Computed values

formula & system & theory & remark & segregation energy from the same sort of site in bulk CoSi2 (negative if bound) (most stable site) [eV] \\
\hline
phosphorus substituting for Co at the Σ9 (221)[1-10] symmetric tilt grain boundary in fluorite CoSi$_{2}$ & number of solute atoms per unit GB area = 0.79 nm⁻² & r2SCAN & not checked against measurements; the solute's site lies off the boundary plane & 0.06 \\